Calculated properties

Formula, System, Functional, Remark, Initial-state O 1s binding energy relative to the average for oxygen in the defect-free film [eV], Initial-state O 1s core-level binding energy shift relative to the same atom in the defect-free structure [eV]
InGaZnO4 in the amorphous state, "O atom (bonded to 1 In and 2 Ga; 3.53 Å from the defect) at an O vacancy (charge 0; the missing O was bonded to 1 In and 2 Ga; nearest metals Ga at 1.6 Å, Ga at 1.8 Å, In at 2.3 Å, Zn at 2.9 Å and Zn at 3.0 Å)", DFT (r2SCAN), not checked against measurements; a learned potential made the glass; with the core hole its sign may differ, 0.37, -0.05